DFT results

1. InBF4 (Pnma), neutral F vacancy (site 2 of 3), 24-atom cell, from the pure elements: revTPSS (remark: doubtful: it includes the strain energy of another functional's geometry) formation energy 5.7 eV
2. GeSSe (P3m1), isolated sheet, layer count 3: HSE06 hybrid DFT (remark: doubtful) electron affinity χ 6.0 eV
3. NbWSe4 (Pmn21): PBE+D3(BJ) lattice constant a 3.309 Å, length of lattice vector b 6.090 Å, lattice constant c 12.21 Å, volumetric mass density 8.000 g cm⁻³, mean nearest-neighbour (NN) spacing 2.565 Å, average interlayer spacing 6.104 Å
4. SnSiO4 (I-4), (100) surface, 7.9 Å film: r2SCAN meta-GGA surface energy 0.5 J/m2
5. ZrHf3O8 (C222): DFT (PBE) VRH shear modulus G 46.97 GPa, isotropic Young's modulus in the Voigt–Reuss–Hill (VRH) scheme 129.7 GPa, maximum zone-centre vibrational frequency of the computational cell 783.3 1/cm, ν (Hill average) 0.381, longitudinal wave speed cL in a polycrystal 5.775 km s⁻¹, polycrystalline transverse sound velocity 2.532 km s⁻¹
6. CoNi2Si6 (Immm): r2SCAN meta-GGA volume 13 Å^3/atom
7. cubic CdSe (F-43m): TPSS computed band gap 0.8 eV; vs experiment: band gap 1.7 eV (sphalerite, 300 K, direct)
8. SnO2(0001) slab (P3221), thickness t = 10.6 Å: DFT (PBE) electron affinity χ 5.7 eV; vs experiment: SnO2 (P42/mnm): electron affinity 4.8 eV